Simulation summary

- bare (-111)-oriented monoclinic HfO2 surface, one impact of a neutral 5 eV H atom, at normal incidence, lateral offsets 0.80 Å from O (1.2 Å down from the top) and 1.59 Å from Hf (1.2 Å down from the top), surface at 0 K, at F_max on the projectile: r2SCAN molecular dynamics (remark: one trajectory, not a mean) force on the projectile 10.3 eV/Å, distance from the projectile to the nearest Hf atom 1.40 Å, depth of the projectile (below the host's highest atom, negative above it) 3.63 Å
- α-quartz SiO2(0001) with 9.7 geminal silanols per nm², after adding 2.8 HCl per nm², one impact of a neutral 50 eV Ar atom, incident along the normal, on a line that passes 1.88 Å from Cl 2.1 Å above the top and 0.48 Å from H 0.6 Å above the top, slab at 0 K, at the moment of the greatest force on the projectile: r2SCAN molecular dynamics (remark: one trajectory, not a mean) force on the projectile 35.5 eV/Å, distance from the projectile to the nearest O atom 1.50 Å
- bare TiN(100), one impact of a neutral 25 eV Ar atom, incident along the normal, aimed at a point 0.1 Å from the middle of the widest gap between the top atoms, on a line that passes 1.40 Å from N at the top and 1.58 Å from N at the top, slab at 0 K, at the moment of the greatest force on the projectile: r2SCAN molecular dynamics (remark: one trajectory, not a mean) force on the projectile 23.3 eV/Å, distance from the projectile to the nearest Ti atom 1.81 Å, depth of the projectile (below the host's highest atom, negative above it) -0.74 Å, kinetic energy of the projectile 5.70 eV
- bare Mo(110) surface, one impact of a neutral 25 eV Xe atom, normal incidence, impact line 0.87 Å from a top Mo atom and 0.84 Å from another Mo atom 2.1 Å below the top, slab at 0 K, at peak force on the projectile: r2SCAN molecular dynamics (remark: one trajectory, not a mean) force on the projectile 34.8 eV/Å, distance from the projectile to the nearest Mo atom 1.92 Å, depth of the projectile (below the host's highest atom, negative above it) -1.46 Å, kinetic energy of the projectile 9.44 eV